Simulation summary

We ran r2SCAN on a neutral Cu vacancy (site 1 of 5) in Ti6Cu5Al (P4mm) (48-atom cell, from the pure elements) and found that its defect formation enthalpy ΔH_f is 1.3 eV.
We ran PBEsol on Al substituting for Ga in Heusler Co2MnGa (Fm-3m) (1 in 8) and found that its density of states within about 0.4 eV of the Fermi energy is 0.703 states/eV per atom, its spin polarisation near the Fermi level is 60.43 %, its total spin moment per cell is 32.55 Bohr magnetons and its max. atomic spin moment m_s is 2.671 Bohr magnetons.
We ran r²SCAN+rVV10 on PtNb₂Te₆ (C2/m, monoclinic) and found that its cell parameter a is 13.75 angstrom, its cell parameter along the b axis is 3.573 angstrom and its c-axis length is 11.27 angstrom.
When Sc₂VFeO₆ (P2₁/c, monoclinic) is calculated with HSE06, the net magnetic moment μ is 0.7 μ_B/atom.
We ran PBEsol on the (11-20) Ba₅Sr₂ surface (R-3m, rhombohedral) (3.4 Å slab) and found that its vacuum work function is 2.4 eV.
We ran MS0 on ScMo2Al4 (I4/mmm) and found that its density of states within about 0.4 eV of the Fermi energy is 0.452 states/eV per atom.
We ran PET-OMat-S (machine-learned potential) on Ti₂NbSn (Cmcm, orthorhombic) and found that its shear modulus (VRH average) is 55.40 GPa, its polycrystalline Young's modulus (Hill) is 144.5 GPa, its Poisson's ratio (Voigt–Reuss–Hill average) is 0.304, its aggregate compressional wave velocity V_P is 5.295 km/s, its transverse elastic wave velocity in the polycrystal is 2.809 km/s and its Θ_D (elastic) is 355.5 K.
When the (110) surface of LaScAgGa (F-43m) (5.1 Å film) is calculated with r²SCAN+SOC, the valence band maximum below the vacuum level is 2.8 eV.
We ran HSE06 on the (0001) RhPt₂Ga₂ surface (P-3m1, trigonal) (10.4 Å slab) and found that its theoretical E_gap is 0.0 eV.
We ran vdW-DF-cx on a S-on-O substitution (SO) (site 4 of 4) in La₂ZnO₄ (C2/m, monoclinic) (6.25% S-doped) and found that its theoretical widest gap in the density of states around E_F is 2.982 eV and its theoretical E_LUMO − E_HOMO is 2.982 eV.
When a Na-on-Ti substitution (NaTi) in columbite TiO₂ (sublattice concentration 1/8) is calculated with HSE06, the theoretical E_LUMO − E_HOMO is 1.912 eV, the total spin moment per cell is 3 Bohr magnetons and the max. atomic spin moment m_s is 0.705 Bohr magnetons.
We ran HSE06 on TaGaOBr₃Cl (P1, triclinic) (remark: doubtful: it includes the strain energy of another functional's geometry) and found that its formation energy referenced to the C2 phases of TaGaOCl₄ and TaGaOBr₄ is -0.728 meV atom⁻¹.
We ran PBEsol on the (110) WMn₂Al surface (Fm-3m, cubic) (4.1 Å slab) and found that its vacuum work function is 4.9 eV.
When Fr₄Mg₂Se₃S (Cm, monoclinic) is calculated with PET-MAD-S 1.6 (machine-learned potential), the highest zone-center phonon frequency of the computed cell is 342.2 cm-1 and the formation energy referenced to the Ibam phases of Fr₂MgS₂ and Fr₂MgSe₂ is -4.451 meV atom⁻¹.
We ran N12 on Ti₂NbB₄ (Immm, orthorhombic) and found that its density of states within about 0.4 eV of the Fermi energy is 0.345 states/eV per atom.
We ran PBEsol on the (110) AmP surface (Fm-3m, cubic) (6.0 Å slab) and found that its net magnetic moment μ is 3.0 μ_B/atom.